First-principles data

When gaseous Rh(dmae)⁻ (quartet, anion of: (2-dimethylaminoethoxo)rhodium) is calculated with PBE0-D3(BJ)//ωB97X-D3(BJ) (remark: the doublet is spin-contaminated, so the true gap may differ much; a ground state's spin is unsure), the doublet–quartet electronic energy gap (E_D − E_Q) is 0.15 eV.
We ran transition-state theory on r2SCAN+rVV10 on the reaction [C6H5S]* + HfCp(NMe2)3 → NMe2* + [C6H5S]Hf(C5H5)(NMe2)2 (HfCp(NMe2)3 = (cyclopentadienyl)tris(dimethylamido)hafnium) at a full inhibitor layer of benzenethiol (bound by PhSH → C6H5S* + ½ H2; 5.4 per nm²) on clean (111) facet of Cu (1.48 nm² cell, gas at 10 Pa) (remark: not checked against measurements; a surface atom is drawn up, over an unknown barrier; with estimated vibrations) and found that its Arrhenius desorption energy E_des of the gaseous product, T = 250 °C is 1.57 eV, its log10 of the prefactor of desorption of the gaseous product in s⁻¹ at 250 °C is 18.2 and its log10(k_des/s⁻¹) of the gaseous product at 250 °C is 3.0.
We ran PBEsol on O on N's site in a stack of amorphous Ta2O5 between TiN(001) electrodes (4.2 Å inside the electrode from interface 1, at a site bonded to 6 Ti, 8.6×10¹³ per cm²) (remark: one site in one model) and found that its Bader charge of the O atom is -1.40 e.
We ran transition-state theory with Eckart tunneling on PBE0-D3(BJ)//ωB97X-D3(BJ) on the oxidative addition reaction Rh(acac)(g) + SiH2Cl2(g) → Rh(SiH2Cl)(acac)Cl(g) (acac: acetylacetonate) (remark: the same calculation in ωB97M-V missed its lab check on rates; in ωB97M-V at 300 °C it's limited by collisions, so only an upper bound; a ground state's spin is unsure; needs a change of spin, so may be far slower; overstated, as the saddle lies below the reactants; may be far slower at low pressure) and found that its base-10 logarithm of the bimolecular rate constant in cm³ molecule⁻¹ s⁻¹ for the singlet path at 100 °C in the high-pressure limit is -9.6, its base-10 logarithm of the bimolecular rate constant in cm³ molecule⁻¹ s⁻¹ for the singlet path at 200 °C in the high-pressure limit is -9.5, its base-10 logarithm of the bimolecular rate constant in cm³ molecule⁻¹ s⁻¹ for the singlet path at 300 °C in the high-pressure limit is -9.5 and its base-10 logarithm of the bimolecular rate constant in cm³ molecule⁻¹ s⁻¹ for the singlet path at 400 °C in the high-pressure limit is -9.4.
When an O atom (of a hydroxyl; neighbours Zn at 2.05 Å (which has 4 O), Zn at 2.23 Å (4 O), In at 2.29 Å (6 O), Zn at 2.44 Å (5 O); H at 0.972 Å; 0.97 Å from the defect) at interstitial H (charge +1; as a hydroxyl; nearest metals Zn at 2.4 Å, Zn at 2.6 Å, Zn at 2.6 Å, In at 2.7 Å and Zn at 2.8 Å) in amorphous In-Zn oxide (In:Zn = 1:2) is calculated with r2SCAN (remark: such values missed their lab check; a learned potential made the glass), the ¹⁷O quadrupolar coupling constant C_Q is -6.10 MHz and the asymmetry η_Q of the quadrupole coupling tensor is 0.27.
We ran r2SCAN+rVV10 with HSE06 band edges on the Mg interstitial (Mg(i)) in 2H-molybdenum ditelluride (remark: a lower state may be missing; a charge may not be stable) and found that its E(+1/+2) - E_VBM is 0.97 eV and its E_CBM - E(+1/+2) is 0.22 eV.
When Sb replacing Be (Sb(Be)) in wurtzite beryllia (charge +1, no free-carrier scattering, 1e20 defects/cm³, averaged over directions) is calculated with PBEsol (partly with r2SCAN force constants) + T-matrix and Boltzmann transport (remark: the same calculation in r2SCAN missed its lab check on dopants that give free carriers; the defect's scattering is probably a little low), the lattice thermal conductivity (T = 300 K, boundary mean free path Λ_b = 20 nm) is 39.3 W/(m·K), the lattice thermal conductivity (T = 300 K, boundary mean free path Λ_b = 100 nm) is 74.9 W/(m·K) and the lattice thermal conductivity (T = 300 K, boundary mean free path Λ_b = 1000 nm) is 101 W/(m·K).
When adsorbed Al(CH3)3Cl on Al-terminated θ-CuAl2(001) is calculated with RPBE//rev-vdW-DF2 (remark: the same calculation in rev-vdW-DF2 missed its lab check; some starts fell apart, so it may be short-lived), the E_form using solid Al and CH4, HCl and H2 gases as references is 0.58 eV.
When the band of the twist of SiH2 bonded to Cl and Si (one mode per cell) at the reacting site before the step SiH2Cl* → SiH* + HCl(g) (at two bonded surface atoms (Si-SiH2Cl and Si-H)) on otherwise H-covered Si(110) (1.3 nm² cell) is calculated with PBEsol (remark: not checked against measurements), the infrared intensity I_⊥ (per cell, field perpendicular to the surface plane) is 0.0 km/mol.
When BF3 on dried a-SiO2, free OH density 1.4 × 10¹⁴ cm⁻², with strained, exposed Si (coverage 0.69 per nm², reacted: split into BF2 (on O) and F (on Si), 1 B-F bond opened) is calculated with ωB97M-V//r2SCAN+rVV10 (remark: the same calculation in r2SCAN+rVV10 missed its lab check; one small patch, and a learned potential made the glass; the surface is metastable, as it has a lower form; other products may be lower), the adsorption energy of the reacted state relative to the gas-phase molecule (negative if exothermic) is -3.29 eV.
When an In atom (neighbours O at 2.12, 2.15, 2.17, 2.17 and 2.31 Å; nearest metal Zn at 3.09 Å; 4.99 Å from the defect) at an O vacancy (charge +1; the missing O was bonded to 2 In and 1 Ga; nearest metals Ga at 1.9 Å, In at 2.1 Å, In at 3.0 Å, Ga at 3.7 Å and Ga at 3.7 Å) in amorphous InGaZnO4 is calculated with HSE06 on r2SCAN geometries (remark: a learned potential made the glass; it may ionize in a larger cell; this form is never the stable one in HSE06), the N_s↑ − N_s↓ in the atom's PAW sphere is 0.007 electrons, the n_p↑ − n_p↓ within the atomic PAW sphere is 0.002 electrons and the d spin density integrated over the atom's PAW sphere is 0.001 electrons.
We ran ωB97M-V//ωB97X-D3(BJ) on the gas-phase dissociative electron attachment e⁻ + MoCp2(OH)2 → MoCp(OH)2⁻ + Cp (remark: not checked against measurements) and found that its thermochemical threshold E_th(0 K) is 1.54 eV.
We ran PBE0-D3(BJ)//ωB97X-D3(BJ) on the reaction AsO(OH)2(g) + e⁻ → As(OH)2⁺(g) + O⁻(g) + e⁻ (remark: not checked against measurements) and found that its thermochemical threshold E_th(0 K) is 9.76 eV.
When As replacing Al (As(Al)) in alpha-aluminum oxide (charge -1, spin 1/2, about C3 symmetry, nucleus: Al with 6 O at 1.79 to 1.99 Å, 3.94 Å from the atom with the most spin, mean of 3 alike) is calculated with HSE06, the aluminum-27 nuclear quadrupole coupling eQV_zz/h is -5.55 MHz, the asymmetry of the EFG tensor is 0.54 and the net spin within the atom's Voronoi cell is 0.001 electrons.
We ran r2SCAN+rVV10 on the reaction Ru(tmm)(CO)3 → Ru(tmm)(CO)2* + CO* (Ru(tmm)(CO)3 = tricarbonyl(trimethylenemethane)ruthenium) at a full inhibitor layer of butyltrihydroxysilane (bound by Si(nBu)(OH)3 → SiC4H11O3* + ½ H2; 5.6 per nm²) on bare TiN(100) surface (1.78 nm² cell) (remark: not checked against measurements; a surface atom is drawn up, over an unknown barrier; from a constrained structure, not a true saddle) and found that its transition-state energy relative to the separated reactants is 9.49 eV and its inhibitor-induced shift in transition-state energy (inhibited minus uninhibited surface, each at its best site) is 10.26 eV.
We ran LDA on ZnO, layered hexagonal, buckling suppressed by constraint, Mg dopant on 16.7% of cation sites (clamped to the wurtzite phase's (0001) plane at -2% biaxial strain, one quasi-random Zn40Mg8O48 cell) (remark: not checked against measurements) and found that its relative energy with respect to the wurtzite film is 346.1 meV per formula unit.
We ran harmonic transition-state theory on r2SCAN+rVV10//rev-vdW-DF2 on Al(CH3CH(CH2)CH3)2Cl(ad) → Al(CH3CH(CH2)CH3)Cl(ad) + CH3CH(CH2)CH3(ad) on NiAl(110) (Al/Ni-terminated) (remark: the same calculation in rev-vdW-DF2 missed its lab check on barriers) and found that its log10 of the forward rate constant in s⁻¹ at 200 °C is 9.6, its log10 of the forward rate constant in s⁻¹ at 300 °C is 10.1, its log10 of the forward rate constant in s⁻¹ at 400 °C is 10.5, its log10(k_rev/s⁻¹) at 300 °C, per site at unit coverages is 9.3 and its log10 of the reaction probability per gas-surface collision at 300 °C is 0.0.
We ran HSE06 on a Sn vacancy (V(Sn)) in cassiterite (stannic oxide) (charge -2, spin 1, about Ci symmetry, nucleus: Sn with 6 O at 2.02 to 2.08 Å, 2.07 Å from the atom with the most spin, mean of 2 alike) (remark: this charge is never the stable one) and found that its net spin within the atom's Voronoi cell is -0.007 electrons, its N_s↑ − N_s↓ in the atom's PAW sphere is -0.005 electrons, its N_p↑ − N_p↓ in the atom's PAW sphere is -0.008 electrons and its f-orbital spin population in the atom's PAW sphere is 0.003 electrons.
When the gas-phase silylation Ru(CH3)Cp(CO)2 + SiH4 → Ru(SiH3)Cp(CO)2 + CH4 is calculated with PBE0-D3(BJ)//ωB97X-D3(BJ) (remark: not checked against measurements; part of the path wasn't followed, so the barrier may be higher), the activation enthalpy at 298 K relative to the separated reactants on the singlet surface is 136.4 kJ mol⁻¹.
When the gas-phase dissociation AgCl(CNMe) → AgCl + CNMe (CNMe: methyl isocyanide) is calculated with ωB97M-V//ωB97X-D3(BJ) (remark: not checked against measurements), the bond strength (BDE, 0 K) is 1.53 eV.
We ran scalar-relativistic r2SCAN on an isolated pair of neutral Te and Pt atoms (lowest electronic state found) and found that its energy of the highest occupied orbital at an internuclear distance of 0.4 Å is -3.24 eV, its energy of the highest occupied orbital at an internuclear distance of 0.45 Å is -6.25 eV, its energy of the highest occupied orbital at an internuclear distance of 0.5 Å is -6.99 eV, its energy of the highest occupied orbital at an internuclear distance of 0.6 Å is -2.63 eV, its energy of the highest occupied orbital at an internuclear distance of 0.7 Å is -3.96 eV and its energy of the highest occupied orbital at an internuclear distance of 0.8 Å is -4.91 eV.
We ran r2SCAN on an In atom (bonded to 6 O; 2.65 Å from the defect) at interstitial H (charge +1; as a hydroxyl; nearest metals In at 2.6 Å, In at 2.7 Å, In at 2.7 Å, In at 2.8 Å and In at 3.0 Å) in amorphous In-Zn-O with In:Zn = 5:1 (remark: not checked against measurements; a learned potential made the glass; without the cell's charged background, about 0.2 eV higher per unit of positive charge; with the core hole its sign may differ) and found that its initial-state ΔBE(In 1s) vs. the In mean in the defect-free film is 0.33 eV and its ΔE_B(In 1s, initial state) with respect to the same site in the defect-free cell is 0.31 eV.
When a polycrystalline fcc Au conductor line with an insulating liner 1 nm thick (trench twice as deep as wide, 295 K, diffuse walls, no grain boundaries) is calculated with LAK + a Boltzmann-Landauer line model (remark: not checked against measurements; some of the line model's inputs missed their lab checks; the functionals differ widely on the bulk resistivity), the resistance per unit length for a 12 nm wide trench is 471 Ω/μm.
When F interstitial migration in titanium aluminide (TiAl) (P4/mmm) (in the fastest direction, along [001], under 1 bar of F2, as if the solution stayed dilute and no compound formed) is calculated with r2SCAN + harmonic transition-state theory (remark: not checked against measurements; run without spin, though r2SCAN would give the crystal moments; beyond the dilute limit, so only a formal value), the log10 P (permeability in atoms/m/s, T = 100 °C) is 36.7, the log10 P (permeability in atoms/m/s, T = 400 °C) is 28.6 and the log10 P (permeability in atoms/m/s, T = 800 °C) is 24.8.
When the reaction SiH2OH* → SiH2* + OH* on Ru(0001) is calculated with harmonic transition-state theory on r2SCAN+rVV10//rev-vdW-DF2 (remark: the same calculation in rev-vdW-DF2 missed its lab check on barriers; the barrier may be far too high, as the path may not begin at the reactant's lowest pose), the log10(k_rev/s⁻¹) at 300 °C, per site at unit coverages is 8.3.
We ran HSE06 on the O-site F dopant in amorphous InGaZnO (In/Ga/Zn = 5/1/3) (at an O site originally bonded to Zn at 2.06 Å, In at 2.09 Å, In at 2.12 Å, In at 2.46 Å, Fermi level at the conduction band minimum, against ½F2 and ½O2) (remark: a learned potential made the glass; not checked against measurements; one site in one model) and found that its defect formation energy E^f[X^q] for q = +1 is -1.44 eV.
We ran transition-state theory on PBEsol on a single Ge adatom on bare Ge(100), with buckled dimers (p(2×2)) (remark: the same calculation in r2SCAN+rVV10 missed its lab check on barriers; the prefactor is assumed, and may be tenfold off) and found that its per-path rate constant for hopping in the lowest-barrier direction at 25 °C is 280000 s⁻¹, its per-path rate constant for hopping in the lowest-barrier direction at 100 °C is 1e+07 s⁻¹, its per-path rate constant for hopping in the lowest-barrier direction at 250 °C is 7e+08 s⁻¹ and its per-path rate constant for hopping in the lowest-barrier direction at 400 °C is 7.8e+09 s⁻¹.
When Sb replacing Al (Sb(Al)) in cubic aluminium phosphide (charge +2) is calculated with r2SCAN, the diagonal element of the isotropic on-site force-constant matrix of Sb is 13.5 eV/Å².
We ran r2SCAN+rVV10 on 5L MoSe2 (AbA/BcB/AbA/BcB/AbA) (sites lettered from the bottom, anions in capitals) (remark: not checked against measurements) and found that its mean electrostatic potential at the atomic positions in layer 5 referenced to that in layer 4 (bottom layer counted first) is 38.3 mV and its net electron transfer from layer 4 to the overlying layer 5 is -1.42 ×10¹² cm⁻².
When P trapped at a vacancy in W (Im-3m) (P next to 14 W) is calculated with r2SCAN+rVV10 on rescaled r2SCAN geometries (remark: not checked against measurements), the ZPE-uncorrected E_bind(P_i–vacancy) with attraction taken as positive is 8.21 eV and the zero-point-corrected vacancy binding energy E_bind of interstitial P (ZPE from r2SCAN, positive when binding is favorable) is 8.28 eV.
We ran rev-vdW-DF2 on CH2CHCC* -> CHCHCC* + H* on PtSi(011) with Si termination, in the b < a < c setting (remark: this method missed its lab check; the surface itself rearranges) and found that its energy barrier for the surface reaction from the adsorbed initial state is 1.08 eV.
When the gas-phase dissociative electron attachment e⁻ + HfCp(OMe)3 → Hf(OMe)3⁻ + Cp is calculated with ωB97M-V//ωB97X-D3(BJ) (remark: not checked against measurements), the thermochemical threshold E_th(0 K) is 3.89 eV.